Calculated properties

* CoCsO2 (space group Fd-3m, cubic): DFT (r2SCAN) formation energy -1.39 eV atom⁻¹
* Rb2NaAgSe2 (space group P-6m2): r²SCAN+rVV10 magnetic moment per atom 0.00 μ_B/atom
* IrCo2TaH (space group Pmma, orthorhombic): DFT (r2SCAN) mass density 15.30 g cm⁻³, cohesive energy (E_coh) 5.59 eV atom⁻¹, DOS(E_F) 0.196 per eV per atom
* ErLiS2 (space group R-3m, rhombohedral): rev-vdW-DF2 formation energy -1.97 eV atom⁻¹
* Ag2ReBr6 (space group R-3): r²SCAN+rVV10 mass density 6.07 g cm⁻³, energy above the convex hull of competing phases -17 meV atom⁻¹, cohesive energy (E_coh) 3.01 eV atom⁻¹
* BaCo4SnO7 (space group F-43m): r²SCAN+U formation energy -1.72 eV atom⁻¹
* RbMnS2 (space group C2/c): DFT (r2SCAN) magnetic moment per atom 0.00 μ_B/atom
* MnCoS2 (space group R3m, rhombohedral): r²SCAN+rVV10 highest magnetic moment on any atom 3.99 μB, volume magnetization μ_0M 0.00 T, lowest energy among non-FM spin configurations, referenced to FM -250 meV per magnetic atom
* arsenious oxide (As2O3) (space group Fdd2, orthorhombic): hybrid DFT (HSE06) calculated lowest direct bandgap 5.22 eV [experiment: As2O3 (monoclinic, P21/c): band gap 4.0 eV]
* Co7Na5F24 (space group P-1, triclinic): r²SCAN+U magnetic moment per atom 0.06 μ_B/atom
* IrRb2O3 (space group P21/m, monoclinic): DFT (r2SCAN) formation energy -1.23 eV atom⁻¹
* Cs2LiMnO4 (space group Cmc21): r²SCAN+U O2 release energy 3.74 eV per molecule, first-step weight loss due to O2 release 1.6 %
* Zn11La3 (space group Immm, orthorhombic): DFT (r2SCAN) mass density 6.99 g cm⁻³, energy above the convex hull of competing phases 24 meV atom⁻¹, cohesive energy (E_coh) 2.35 eV atom⁻¹, DOS(E_F) 0.49 per eV per atom
* LS2 (Li2Si2O5) (space group Aem2, orthorhombic): DFT (r2SCAN) bulk modulus B_0 72 GPa
* Mg3B2N4 (space group I213, cubic): hybrid DFT (HSE06) calculated lowest direct bandgap 4.96 eV
* Cs2CrF6 (space group Fm-3m): r²SCAN+U conduction band edge spin splitting 1.49 eV
* Os2SrO7 (space group I4/mmm, tetragonal): DFT (r2SCAN) magnetic moment per atom 0.00 μ_B/atom
* CrBa2F6 (space group Cmce, orthorhombic): r²SCAN+U mass density 5.18 g cm⁻³, energy above the convex hull of competing phases 34 meV atom⁻¹
* Rh8Pd4Te5 (space group I4/m): DFT (r2SCAN) magnetic moment per atom 0.00 μ_B/atom
* CoNa2H5 (space group P4/mmm, tetragonal): DFT (PBE) mass density 2.16 g cm⁻³, energy above the convex hull of competing phases 16 meV atom⁻¹, cohesive energy (E_coh) 2.48 eV atom⁻¹
* SnZnIrLu (space group F-43m, cubic): DFT (r2SCAN) formation energy -0.45 eV atom⁻¹
* TlCsF3 (space group C2/m, monoclinic): r²SCAN+rVV10 volume per atom 21.2 Å3/atom
* tetraphosphorus trisulfide diiodide (P4S3I2) (space group R3m, rhombohedral): r²SCAN+D4 magnetic moment per atom 0.00 μ_B/atom
* Ac2SeS2 (space group P-3m1, trigonal): r²SCAN+D4 mass density 6.52 g cm⁻³, energy above the convex hull of competing phases 22 meV atom⁻¹
* MoCuF8 (space group P21, monoclinic): r²SCAN+U magnetic moment per atom 0.00 μ_B/atom
* AuBaBO3 (space group P21/m, monoclinic): hybrid DFT (HSE06) calculated lowest direct bandgap 2.10 eV
* MgLa2Si2 (space group P4/mbm, tetragonal): DFT (PBE) volume per atom 25.3 Å3/atom
* CoRh2Ge (space group I4/mmm, tetragonal): DFT (r2SCAN) highest magnetic moment on any atom 2.04 μB, volume magnetization μ_0M 0.63 T, Fermi-level spin polarization magnitude 12 %, lowest energy among non-FM spin configurations, referenced to FM 92 meV per magnetic atom
* TiHf2ScTe2 (space group C2/m, monoclinic): r²SCAN+rVV10 volume per atom 23.6 Å3/atom
* BaCdSn2Se6 (space group P1): hybrid DFT (HSE06) calculated E_g 2.03 eV
* Hf2Tl3O4F3 (space group I4/mmm, tetragonal): DFT (r2SCAN) magnetic moment per atom 0.00 μ_B/atom
* BeLiSb (space group P63mc, hexagonal): DFT (PBE) formation energy -0.26 eV atom⁻¹